{"compound": "aqueous-phase Ge–O bond scission by HF + H3O⁺ in the GeO2 model cluster GeCl(OH)2-OGeH3", "system": "3 further explicit waters, etchant at 1 mol/L, its parts already together, associative path", "method": "r2SCAN-D4/SMD//B3LYP-D4", "remark": "this method missed its lab check", "ΔG of the reactant complex vs. separated reactants (25 °C) [kJ/mol]": 21.8, "Gibbs energy of activation for TS1 measured from the separated reactants (Ge-F formation and H transfer, 25 °C) [kJ/mol]": 35.3, "relative Gibbs energy of intermediate 1 (adduct, 25 °C, separated reactants = 0) [kJ/mol]": 17.4, "Gibbs free energy of the second intermediate (adduct) relative to the separated reactants at 25 °C [kJ/mol]": 1.7, "ΔG(separated reactants → Ge-O cleavage TS3) at 25 °C [kJ/mol]": 26.0, "free energy of the product complex with respect to the isolated reactants at 25 °C [kJ/mol]": 12.3}
{"compound": "aqueous conversion of [Co(C5H5N)(H2O)5]²⁺ (octahedral, quartet, ligand bound by 1 ring N) to [Co(C5H5N)(H2O)4]²⁺ (trigonal bipyramidal, quartet, ligand bound by 1 ring N)", "system": "balanced by liquid water; ligand, in any protonation state: pyridine", "method": "r2SCAN-D4/SMD//B3LYP-D4 with no outer waters", "remark": "not checked against measurements", "ΔG° at 25 °C [kJ/mol]": 20.3}
{"compound": "Zr-site Re in free-standing 1T-ZrS2 single layer", "method": "HSE06", "remark": "the defect holds the carrier little better than the perfect sheet does; such values missed their lab check", "(+/2+) defect level above the top of the valence band [eV]": 0.00, "(+/2+) defect level below the bottom of the conduction band [eV]": 2.05, "vacuum-referenced (+2/+1) charge transition level [eV]": -7.11}
{"compound": "perovskite modification of BaSnO3", "system": "(111) film at +2% biaxial strain, space group R-3c, pseudocubic axes a ≤ b ≤ c", "method": "LDA", "remark": "not checked against measurements; functionals give different space groups", "lattice parameter a [angstrom]": 4.122, "b [angstrom]": 4.122, "c-axis lattice constant [angstrom]": 4.122, "cell volume per formula unit [Å3]": 69.97, "avg. ∠M–X–M (X = anion linking MX₆ octahedra) [°]": 172.2, "max. cell-angle deviation from 90° [°]": 1.3}